Simulation summary

We ran PBEsol on GeHfO₄ (P6̄m2) and found that its formation energy is -2.38 eV per atom.